Calculated properties

Calculations on the point defect V_Pd^0 (site 2 of 5) in NbPd14Au (space group P4/mmm) (32-atom cell, chemical potentials of the pure elements) with r2SCAN meta-GGA yield a defect formation energy of 1.19 eV.
Calculations on a (001)-cut slab of LaBiO4 (ca. 10 Å thick, in the ordered crystal's own setting) with HISS yield a calculated direct gap E_g,dir of 2.622 eV.
With r2SCAN meta-GGA, we obtain for Fe substituting for P in CuPN2 (space group I-42d) (1 in 8) a net μ_spin per cell of 3 Bohr magnetons and a maximum local spin moment of 3.340 Bohr magnetons.
Calculations on Ga4AlP3Sb2 (space group Cm) with r2SCAN meta-GGA yield a calculated maximum gap around the Fermi energy of 0.841 eV and a calculated HOMO-LUMO energy gap ΔE_HL of 0.841 eV.
Calculations on a (11-20)-oriented Pt2CuIn4 surface (space group R-3m) (8.6-Å-thick slab) with HSE06 hybrid DFT (remark: doubtful: it includes the strain energy of another functional's geometry) yield a γ_surf of 0.88 J/m2.
With r2SCAN+D3(BJ), we obtain for a free-standing 2D crystal of ScSbS3 (space group P2_1/m) (2-layer-thick film) an EA of 4.76 eV.
With HSEsol+SOC, we obtain for Ti4MoC4 (space group I4/m) a calculated energy gap of 0.00 eV.
With r2SCAN meta-GGA, we obtain for Hg3Zn5FeSe9 (space group P31m) (middle impurity pair) a unit-cell parameter a of 7.102 Å, a unit-cell parameter c of 20.53 Å and a minimum Fe–Fe separation of 6.490 Å.
With HISS, we obtain for α-cristobalite BeF2 (space group P4_12_12) a calculated maximum gap around the Fermi energy of 11.46 eV and a calculated HOMO-LUMO energy gap ΔE_HL of 11.46 eV.
Calculations on a neutral Pt vacancy (site 1 of 5) in VMoPt14 (space group P4/mmm) (32-atom cell) with HSE06 hybrid DFT (remark: doubtful: the cells may be in different spin or electronic states, so their differences needn't come from the stated change) yield a DOS within ~0.4 eV of E_F of 0.666 states/eV per atom, a spin polarization P close to the Fermi level of -22.77 % and a net μ_spin per cell of 1.825 Bohr magnetons.
Calculations on a (100)-cut slab of Cu5Zn2Al (approximately 7 Å in thickness, {110}-oriented in the parent tetragonal frame, tin in place of the outermost aluminum) with DFT (PBEsol) yield an E_vac − E_F of 4.56 eV.
Calculations on the point defect Hf_Zr (site 1 of 2) in Zr4C2TeSe (space group P-6m2) (1 in every 16 substituted) with HSE06 hybrid DFT yield a DOS within ~0.4 eV of E_F of 0.192 states/eV per atom.
With MVS, we obtain for CeLuGa2O6 (space group R32) a maximum local spin moment of 1.093 Bohr magnetons.
Calculations on Ru substituting for Ir (8-fold site) in Ir2PtNiAl4 (space group P4mm) (1 in 8) with OFR2 (remark: doubtful: it includes the strain energy of another functional's geometry) yield a substitutional energy of 0.17 eV.
Calculations on V2W (space group P-3m1) with HSE06 hybrid DFT yield a calculated energy gap of 0.00 eV.
Calculations on a (110)-oriented Li2CdSb surface (space group Fm-3m) (7.1-Å-thick slab) with DFT-LDA yield a calculated energy gap of 0.00 eV.